NbSi2C3 (space group P3m1)
functional: PET-OMat-S (machine-learned potential)
atomic volume: 12 Å^3/atom